Computed values

Within HSE06+D3(BJ), the (11-20) facet of AgBaAs (P63/mmc, No. 194) (4.6 Å thick) is found to have an electron affinity of 2.4 eV. Within vdW-DF-cx, the (100) facet of BaH2 (Pnma, No. 62) (13.3 Å thick) is found to have an electron affinity of 1.6 eV. The (11-20) facet of Bi2AlGa (P3m1, No. 156) (6.7 Å thick) was studied in DFT (PBEsol), where its electron affinity equals 4.4 eV. Within vdW-DF-cx, the (100) surface of LiAgSe (P21) (8.2 Å film) is found to have an electron affinity of 3.4 eV. The (11-20) facet of Al2AsSb (R3m, No. 160) (6.3 Å thick) was studied in DFT (PBE), where its electron affinity equals 4.9 eV. Within DFT (PBE), the (11-20) facet of MnCdSe2 (R3m, No. 160) (4.3 Å thick) is found to have an electron affinity of 4.2 eV. The (11-20) surface of In2AsSb (P3m1) (8.9 Å film) was studied in SCAN, where its electron affinity equals 3.9 eV. Within DFT (PBEsol), the (11-20) surface of α-GeTe (R3m) (16.6 Å film) is found to have an electron affinity of 4.1 eV. Experiment gives GeTe (R3m) an electron affinity of 4.2 eV (2e+20 carriers per cm³, from Al-Al2O3-GeTe junction, tunnelling). Within DFT (PBEsol), the (001) facet of high-temperature clinoenstatite (MgSiO3) (C2/c, No. 15) (9.9 Å thick) is found to have an electron affinity of 3.4 eV. A nanosheet of As2S3 was studied in DFT (PBEsol), where its electron affinity equals 3.4 eV. Within DFT (r2SCAN), the (0001) facet of hexagonal Li3Sb (16.7 Å thick) is found to have an electron affinity of 2.2 eV. Experiment gives Li3Sb (hexagonal, P63/mmc) an electron affinity of 2.9 eV (n-type photocathode). Within PBE+D3(BJ), a nanosheet of AsP (C2, No. 5) (3-layer) is found to have an electron affinity of 4.2 eV. The (11-20) surface of AlBNP (P3m1) (7.9 Å film) was studied in DFT (r2SCAN), where its electron affinity equals 3.2 eV. Within PBE0@PBE, the (11-20) facet of RbO3Br (R3m, No. 160) (9.2 Å thick) is found to have an electron affinity of 1.5 eV. The (11-20) facet of CdPbSSe (R3m, No. 160) (6.3 Å thick) was studied in DFT (PBEsol), where its electron affinity equals 3.8 eV. The (11-20) facet of ZnK4P2 (R-3m, No. 166) (5.7 Å thick) was studied in LAK, where its electron affinity equals 1.5 eV. Within DFT (PBE), the (010) facet of InSc3N4 (C2/m, No. 12) (8.1 Å thick) is found to have an electron affinity of 3.3 eV. The (100) facet of TaYO4 (P21, No. 4) (10.3 Å thick) was studied in RPBE, where its electron affinity equals 3.3 eV. The (101) facet of Bi2O2Se (I4/mmm, No. 139) (3.7 Å thick) was studied in DFT (PBEsol), where its electron affinity equals 3.4 eV. The (100) facet of Ge (I4/mmm, No. 139) (H-terminated 10.3 Å slab) was studied in DFT-LDA, where its electron affinity equals 4.0 eV. A nanosheet of BN (P-6m2, No. 187) (4-layer) was studied in rev-vdW-DF2 (remark: doubtful), where its electron affinity equals 1.7 eV. When BN (cubic, F-43m) is measured, the electron affinity is -0.3 eV. Within DFT (PBE), the (11-20) facet of SnPbSTe (R3m, No. 160) (4.4 Å thick) is found to have an electron affinity of 3.4 eV. The (11-20) facet of TiHfSi2C4 (P3m1, No. 156) (8.1 Å thick) was studied in DFT (PBE), where its electron affinity equals 3.1 eV. The (100) facet of Bi2SrBa3 (Immm, No. 71) (5.3 Å thick) was studied in DFT (PBEsol), where its electron affinity equals 0.8 eV. Within DFT (PBE), the (10-11) facet of corundum-type In2S3 (8.2 Å thick) is found to have an electron affinity of 5.3 eV. The (11-20) surface of BaAlSiH (P3m1) (10.8 Å film) was studied in DFT (PBE), where its electron affinity equals 3.2 eV. The (110) facet of zincblende CdSe (F-43m, No. 216) (8.7 Å thick) was studied in DFT (r2SCAN), where its electron affinity equals 4.2 eV. Measurements on CdSe (wurtzite, P63mc) find an electron affinity of 4.95 eV (300 K). The (100) facet of Fe2BaPAs (I4mm, No. 107) (3.9 Å thick) was studied in RPBE (remark: doubtful), where its electron affinity equals 3.9 eV. Within DFT (PBEsol), the (11-20) facet of AlGaSb2 (R3m, No. 160) (4.3 Å thick) is found to have an electron affinity of 3.8 eV. Within PBE+D3, a nanosheet of ZnSn2O3 (P21/m, No. 11) (2-layer) is found to have an electron affinity of 3.2 eV. Within HSE06@PBE, a nanosheet of Sn3SSe5 (remark: doubtful) is found to have an electron affinity of 4.8 eV. Within hybrid DFT (HSE06), the (11-20) surface of Cd2HgSeTe2 (P3m1) (6.7 Å film) is found to have an electron affinity of 3.8 eV.